Calculated properties

compound, symmetry, case, theory, result
Al2 Cd1 Zn2, I4/mmm, fixed Zn2InAl2 cell, r2SCAN, nearest-neighbor distance averaged over all atoms 2.615 Å; average nearest-neighbor distance at the 8-coordinate Cd site 3.060 Å
antifluorite Li2O, -, +4.5% shear deformation between [001] and [110], r2SCAN, nearest-neighbor distance averaged over all atoms 1.941 Å; minimum first-shell distance around O 1.941 Å; largest O–ligand distance in the first coordination shell 2.022 Å
Cl6 Hf1 Hg1, R-3, "+4.5% strain along [0001], no Poisson relaxation", r2SCAN, nearest-neighbor distance averaged over all atoms 2.498 Å; minimum first-shell distance around Cl 2.467 Å; largest Cl–ligand distance in the first coordination shell 2.714 Å
Cr1 Mo1 N1, P4/nmm, fixed NbCrN cell, r2SCAN, nearest-neighbor distance averaged over all atoms 2.044 Å; average nearest-neighbor distance at the 5-coordinate Mo site 2.183 Å
S1 Se1 Sn1, I212121, fixed GeSSe cell, r2SCAN, nearest-neighbor distance averaged over all atoms 2.435 Å; average nearest-neighbor distance at the 4-coordinate Sn site 2.453 Å
rutile SnO2, P42/mnm, "-3% biaxial strain in the (110) plane, other dimensions held", r2SCAN, nearest-neighbor distance averaged over all atoms 2.012 Å; minimum first-shell distance around Sn 1.992 Å; largest Sn–ligand distance in the first coordination shell 2.046 Å
B2 NiAl, Pm-3m, +4.5% shear strain between [001] and [110], r2SCAN, nearest-neighbor distance averaged over all atoms 2.427 Å; minimum first-shell distance around Ni 2.427 Å; largest Ni–ligand distance in the first coordination shell 2.532 Å
Cu1 Na2 O2 Rb1, I4/mmm, fixed CsNa2CuO2 cell, PBEsol, nearest-neighbor distance averaged over all atoms 2.216 Å; average nearest-neighbor distance at the 22-coordinate Rb site 3.460 Å